{"compound": "silicon on the aluminum site near the interface of a-Al2O3 on a-InGa3Zn2O8", "system": "1.9 Å into the amorphous Al2O3 from interface 2, at a site bonded to 4 O", "method": "r2SCAN meta-GGA", "remark": "one site in one model; shallow levels aren't counted", "stable charge state across the a-InGa3Zn2O8 band gap [e]": 1}